GGA-PBEsol run on Ti3Pt3GeSi2 [P-62m], -1% biaxial strain in the (0001) plane finished: energy relative to the unstrained cell = 3.435 meV/atom, mean in-plane stress, positive in tension = -3.407 GPa
PET-OMat-S (machine-learned potential) run on NiZnSe₂ (nickel zinc selenide) [R3̄m], -0.8% biaxial strain in the (0001) plane finished: energy relative to the unstrained cell = 0.796 meV/atom, mean in-plane stress, positive in tension = -0.930 GPa
rigid-ion Morse (force field) run on MgZr₂O₅ (magnesium zirconium oxide) [Cmcm], -1.5% biaxial strain in the (001) plane finished: energy relative to the unstrained cell = 8.297 meV/atom, mean in-plane stress, positive in tension = -6.611 GPa
GGA-PBEsol run on GeSb₂Te₄ (GST124), isolated sheet, +0.75% biaxial strain in its plane finished: energy relative to the unstrained cell = 0.822 meV/atom, mean in-plane stress, positive in tension = 0.831 N/m
Stillinger-Weber (force field) run on hexagonal cadmium telluride, +0.5% biaxial strain in the (0001) plane finished: energy relative to the unstrained cell = 0.427 meV/atom, mean in-plane stress, positive in tension = 0.401 GPa
GGA-PBEsol run on Na₄SeSO₈ [F222], -2.4% uniaxial strain along [100] finished: energy relative to the unstrained cell = 1.514 meV/atom, uniaxial stress, positive in tension = -1.540 GPa
GGA-PBE run on ScInGa₂O₆ (scandium indium gallium oxide) [P3̄m1], -2% biaxial strain in the (10-10) plane finished: energy relative to the unstrained cell = 7.720 meV/atom, mean in-plane stress, positive in tension = -5.369 GPa
PET-OMat-S (machine-learned potential) run on Zn₃P₂O₈ [C2/c], +1.6% uniaxial strain along [010] finished: energy relative to the unstrained cell = 0.721 meV/atom, uniaxial stress, positive in tension = 1.073 GPa
MACE-MPA-0 (machine-learned potential) run on rock salt magnesium selenide [Fm3̄m], +2.4% biaxial strain in the (111) plane finished: energy relative to the unstrained cell = 9.567 meV/atom, mean in-plane stress, positive in tension = 2.953 GPa
CHGNet 0.3.0 (machine-learned potential) run on ordered W₀.₅Mo₀.₅Si₂ [Cmme], -2% biaxial strain in the (010) plane finished: energy relative to the unstrained cell = 6.163 meV/atom, mean in-plane stress, positive in tension = -3.571 GPa
bond-order (force field) run on Cd2SeTe [P3m1], +2.4% biaxial strain in the (0001) plane, other dimensions held finished: energy relative to the unstrained cell = 11.14 meV/atom, mean in-plane stress, positive in tension = 2.275 GPa
GFN1-xTB (tight binding) run on ordered Sn₀.₃Ge₀.₄Si₀.₃ [Cm], -1% biaxial strain in the (001) plane finished: energy relative to the unstrained cell = 1.748 meV/atom, mean in-plane stress, positive in tension = -1.025 GPa
GGA-PBEsol run on ThCoGa4 [Cmcm], -4.5% uniaxial strain along [001] finished: energy relative to the unstrained cell = 13.38 meV/atom, uniaxial stress, positive in tension = -5.819 GPa
optB88-vdW run on β-gallium oxide, +2.4% biaxial strain in the (001) plane finished: energy relative to the unstrained cell = 12.00 meV/atom, mean in-plane stress, positive in tension = 7.570 GPa
r²SCAN run on InGa₂Al₃N₆ (indium gallium aluminum nitride) [P3m1], -1.6% biaxial strain in the (10-10) plane finished: energy relative to the unstrained cell = 7.335 meV/atom, mean in-plane stress, positive in tension = -6.461 GPa
PET-OMAD-S (machine-learned potential) run on YNiC₂ (yttrium nickel carbide) [Amm2], -3% biaxial strain in the (001) plane finished: energy relative to the unstrained cell = 18.71 meV/atom, mean in-plane stress, positive in tension = -8.733 GPa